Computed values

* BiSbSi2O7 (space group C2): HSE06 (remark: doubtful: the cell and its end members may not have kept one structure) E_mix (ref. Bi2Si2O7 and Sb2Si2O7, both C2/m) -5.353 meV atom⁻¹